According to r²SCAN+rVV10, a surface Zn atom (bonded to 4 O, and to Cl of the adsorbate; 1.1 Å below the adsorbate-free surface's top heavy atom) beside intact adsorbed HfCl4 on hydroxylated wurtzite ZnO(0001) surface with 5.6 OH per nm² in bridge sites (coverage 0.92 × 10¹⁴ cm⁻²) (remark: the slab has an unscreened polarization field; a bond of the surface opens) has a length of the shortest zinc–oxygen bond of 1.96 angstrom, a longest Zn–O bond length of 2.20 angstrom and a d(Zn–Cl_ads) of 2.63 angstrom.